Simulation summary

Q: What does GGA-PBE give for a neutral Sc vacancy (11-fold site) in Sc2In (P63/mmc) (36-atom cell, Sc-rich)?
A: The formation energy is 1.27 eV.

Q: What does SevenNet-0+D3(BJ) (machine-learned potential) give for a neutral O vacancy (next to 2 Hf and 1 Sn) in HfSnO4 (Cmmm) (under -0.75% of biaxial strain in the (001) plane ({001} on the underlying tetragonal axes), 24-atom cell, from the pure elements)?
A: The formation energy is 5.24 eV.

Q: What does PBE+D3 give for a neutral H interstitial in In2GaAlO6 (R3) (40-atom cell, from the pure elements) (remark: doubtful: it includes the strain energy of another functional's geometry)?
A: The formation energy is 1.18 eV.

Task: estimate the PET-OMat-S (machine-learned potential) result for the point defect Ga_i^0 in Ga3AlP4 (Pmm2) (relative to the pure elements, supercell of 32 atoms).
Answer: formation energy 3.11 eV

Q: What does GGA-PBE give for the point defect Zr_Ti^0 (site 2 of 2) in HfZrTi2O8 (I-4m2) (relative to the pure elements, supercell of 36 atoms) (remark: doubtful)?
A: The formation energy is 0.21 eV.

Task: estimate the GGA-PBEsol result for a neutral Ti vacancy in rhombohedral BaTiO3 (R3m) (under -1.6% of biaxial strain in the (0001) plane, 35-atom cell, from the pure elements) (remark: doubtful: it includes the strain energy of another functional's geometry).
Answer: formation energy 14.14 eV

Q: What does GGA-PBEsol give for the point defect V_Mn^0 in KCoMnAs2 (I-4m2) (relative to the pure elements, supercell of 25 atoms) (remark: doubtful)?
A: The formation energy is 1.05 eV.

Q: What does r2SCAN meta-GGA give for a neutral O vacancy (3-fold site) in HfTiZr2O8 (I-42m) (24-atom cell, from the pure elements)?
A: The formation energy is 6.18 eV.

Task: estimate the GGA-PBE result for the point defect V_H^0 in a sheet of LiOH (relative to the pure elements, supercell of 24 atoms).
Answer: formation energy 3.00 eV

Q: What does MS2 give for the point defect Al_Ga^0 in GaAlO3 (R-3) (relative to the pure elements, supercell of 40 atoms) (remark: doubtful: it includes the strain energy of another functional's geometry)?
A: The formation energy is -2.97 eV.

Task: estimate the GGA-PBEsol result for the point defect V_Ir^0 (site 2 of 2) in RuIr3O8 (Cmmm) (relative to the pure elements, supercell of 24 atoms) (remark: doubtful: it includes the strain energy of another functional's geometry).
Answer: formation energy 2.86 eV

Q: What does GGA-PBE give for the point defect Ru_Al^0 in RuAl (R-3m) ((111) biaxial strain ε = -1.5%, 32-atom cell, Ru-rich limit) (remark: doubtful: it includes the strain energy of another functional's geometry)?
A: The formation energy is 1.24 eV.

Q: What does PET-OMAD-S (machine-learned potential) give for the point defect Te_Hg^0 in CdHgTe2 (P-4m2) (relative to the pure elements, supercell of 32 atoms)?
A: The formation energy is 1.66 eV.

Q: What does GGA-PBE give for the point defect V_Ti^0 in D019 Ti3Al (supercell of 24 atoms, under aluminum-rich conditions) (remark: doubtful: it includes the strain energy of another functional's geometry)?
A: The formation energy is 1.77 eV.

Task: estimate the PET-OMat-S (machine-learned potential) result for the point defect Cu_In^0 in delafossite CuInO2 (R-3m) (referenced to the elemental phases, 28 atoms per supercell, biaxial ε∥ = -2% in (0001)).
Answer: formation energy 2.68 eV

Q: What does GGA-PBE give for a neutral Y-on-La antisite in LaYO3 (P3m1) (under +2% of biaxial strain in the (0001) plane, 30-atom cell, from the pure elements) (remark: doubtful: it includes the strain energy of another functional's geometry)?
A: The formation energy is -0.66 eV.

Task: estimate the PET-OMat-S+D3(BJ) (machine-learned potential) result for the point defect Se_S^0 in WSSe (P-3m1) (relative to the pure elements, supercell of 24 atoms).
Answer: formation energy 0.57 eV

Q: What does MACE-MPA-0 (machine-learned potential) give for a neutral Y vacancy in YSc (P-6m2) (under -2.4% of biaxial strain in the (0001) plane, 36-atom cell, Y-rich)?
A: The formation energy is 1.42 eV.

Q: What does GGA-PBE give for the point defect V_H^0 (site 1 of 3) in Ti4H5 (P-42m) (supercell of 36 atoms, under hydrogen-rich conditions)?
A: The formation energy is 0.89 eV.

Task: estimate the r2SCAN+D4 result for a neutral H interstitial in cubic perovskite RbZnF3 (Pm-3m) (35-atom cell, from the pure elements) (remark: doubtful: it includes the strain energy of another functional's geometry).
Answer: formation energy 3.66 eV

Task: estimate the r2SCAN meta-GGA result for the point defect V_C^0 (site 3 of 4) in ZrTa2C3 (P-3m1) (relative to the pure elements, supercell of 36 atoms).
Answer: formation energy 1.34 eV

Task: estimate the SevenNet-l3i5 (machine-learned potential) result for the point defect V_Al^0 in In3GaAl2Sb6 (P-4m2) (relative to the pure elements, supercell of 24 atoms).
Answer: formation energy 1.29 eV

Q: What does MACE-MPA-0 (machine-learned potential) give for the point defect V_Hf^0 in HfNbN2 (P-3m1) (relative to the pure elements, supercell of 32 atoms)?
A: The formation energy is 2.87 eV.

Task: estimate the DFT-LDA result for the point defect V_O^0 (site 2 of 3) in NbTi3O8 (Cmmm) (relative to the pure elements, supercell of 24 atoms) (remark: doubtful: it includes the strain energy of another functional's geometry).
Answer: formation energy 5.84 eV

Task: estimate the GGA-PBE result for the point defect Ag_Si^0 in SrAg2Si2 (I4/mmm) (relative to the pure elements, supercell of 25 atoms) (remark: doubtful: it includes the strain energy of another functional's geometry).
Answer: formation energy 0.87 eV

Q: What does r2SCAN+D3(BJ)+SOC give for a neutral H interstitial in In4As3Sb (Cm) (32-atom cell, from the pure elements) (remark: doubtful: it includes the strain energy of another functional's geometry)?
A: The formation energy is 1.38 eV.

Q: What does r2SCAN meta-GGA give for the point defect V_Ga^0 (site 2 of 5) in Ga5AlAs6 (P3m1) (relative to the pure elements, supercell of 36 atoms)?
A: The formation energy is 3.79 eV.

Q: What does GGA-PBE give for a neutral Ir-on-V antisite in VIr3 (I4/mmm) (32-atom cell, Ir-rich) (remark: doubtful: it includes the strain energy of another functional's geometry)?
A: The formation energy is 0.06 eV.

Task: estimate the PET-OMAD-S (machine-learned potential) result for the point defect V_Ge^0 in SnGe (F-43m) (supercell of 32 atoms, under germanium-rich conditions).
Answer: formation energy 1.46 eV

Q: What does MACE-MPA-0 (machine-learned potential) give for the point defect V_O^0 (3-fold site) in Na2NbSbO6 (R3) (relative to the pure elements, supercell of 40 atoms)?
A: The formation energy is 3.74 eV.

Q: What does PBE+D3(BJ) give for a neutral N vacancy (next to 2 Ge and 1 Si) in Ge3Si3N8 (P-6) (28-atom cell, from the pure elements) (remark: doubtful: it includes the strain energy of another functional's geometry)?
A: The formation energy is 3.11 eV.

Task: estimate the DFT-LDA result for the point defect Ga_i^0 in InGaN2 (P-4m2) (relative to the pure elements, supercell of 32 atoms) (remark: doubtful: it includes the strain energy of another functional's geometry).
Answer: formation energy 4.98 eV